Calculated properties

KNaCs2Se2 (space group P4mm, #99) was studied in DFT-LDA, where its atomic volume equals 35.5 Å³ per atom.
Within MACE-MPA-0 (machine-learned potential), SrCuNiZn2 (space group Cmcm, #63) is found to have an atomic volume of 18.9 Å³ per atom.
Within AM05, KScSe2 (space group R-3m, #166) is found to have an atomic volume of 25.8 Å³ per atom.
Within GGA-PBEsol, γ-TiAl (space group P4/mmm) is found to have an atomic volume of 15.8 Å³ per atom.
Fr2Ag5AuS4 (space group C2/m, #12) was studied in BEEF-vdW, where its atomic volume equals 35.0 Å³ per atom.
Pb5SSe3Te (space group I4mm, #107) was studied in WC, where its atomic volume equals 29.5 Å³ per atom.
Mg2SnO4 (space group Pbam) was studied in rigid-ion Morse (force field), where its atomic volume equals 11.2 Å³ per atom.
YRh2NiB (space group P4/mmm) (-1% uniaxial strain along [100]) was studied in GGA-PBEsol, where its atomic volume equals 13.6 Å³ per atom.
Within EAM (force field), Ta5Ag (space group P2/m, #10) is found to have an atomic volume of 18.2 Å³ per atom.
Cu2In4SbAsTe4 (space group C222) was studied in HSE, where its atomic volume equals 31.0 Å³ per atom.
MgZnTe2 (space group I-42d, #122) ((110) plane strained biaxially by -1%) was studied in HSE, where its atomic volume equals 31.0 Å³ per atom.
Within HSE06+D3(BJ), NbOClBr2 (space group C2) (-1.6% uniaxial strain along [100]) is found to have an atomic volume of 24.2 Å³ per atom.
Within r²SCAN, CsNa2RhCl6 (space group R-3, #148) (at 8 gigapascals) is found to have an atomic volume of 22.1 Å³ per atom.
Au2InSn2Sb (space group P-4m2, #115) was studied in PET-MAD-S 1.6 (machine-learned potential), where its atomic volume equals 25.4 Å³ per atom.
Within rVV10, NbS2 (space group R-3m, #166) (at 0.5 gigapascals) is found to have an atomic volume of 20.1 Å³ per atom.
Al8P7As (space group P3m1, #156) was studied in GFN1-xTB (tight binding), where its atomic volume equals 21.5 Å³ per atom.